Calculated properties

| formula | space group | case | method | result | observed |
|---|---|---|---|---|---|
| CaAl₂C₂ | P3̄m1, trigonal | under 2 GPa pressure | HSE06 | theoretical lowest direct band-gap energy E_dir 2.799 eV | - |
| MoBr₆ | P3̄1m, trigonal | under 1.5 GPa pressure | HSE06+D3(BJ) | theoretical lowest direct band-gap energy E_dir 0.560 eV | - |
| Mg₂CdHgSe₄ | Pm, monoclinic | +1% isotropic strain within the (100) plane | DD-RSH-CAM | theoretical lowest direct band-gap energy E_dir 2.293 eV | - |
| Mg₃ZnO₄ | Imm2, orthorhombic | - | HSE06 | theoretical lowest direct band-gap energy E_dir 4.581 eV | - |
| Na3As-type lithium phosphide | - | - | HSE06@PBE | theoretical lowest direct band-gap energy E_dir 2.882 eV | - |
| gallia | Pbcn, orthorhombic | +2% axial strain in the [001] direction | GGA-PBEsol | theoretical lowest direct band-gap energy E_dir 2.437 eV | unstrained Ga2O3 (β, C2/m): smallest direct gap 4.9 eV (ARPES) |
| AlSiSe | R3̄m, rhombohedral | using the AlSiS cell parameters | HSE06 | theoretical lowest direct band-gap energy E_dir 2.758 eV | - |
| NaLiSeO₄ | I4̄, tetragonal | - | SCAN0 | theoretical lowest direct band-gap energy E_dir 7.656 eV | - |
| CaB₂Te₄ | Cccm, orthorhombic | - | r²SCAN | theoretical lowest direct band-gap energy E_dir 0.328 eV | - |
| ScAlN₂ | R3m, rhombohedral | under 8 GPa pressure | GLLB-SC | theoretical lowest direct band-gap energy E_dir 5.652 eV | - |
| 2H-silicon | - | +1% axial strain in the [0001] direction | HSE06 | theoretical lowest direct band-gap energy E_dir 1.818 eV | unstrained Si (phase not stated): smallest direct gap 3.4 eV (4 K) |
| Cd₄Hg₂S₃TeSe₂ | Cm, monoclinic | under biaxial strain of -3.6% in the (001) plane, other dimensions fixed | HISS | theoretical lowest direct band-gap energy E_dir 1.082 eV; E_strain 30.65 meV atom⁻¹; average in-plane stress (σ_xx + σ_yy)/2 (tensile > 0) -5.263 GPa | - |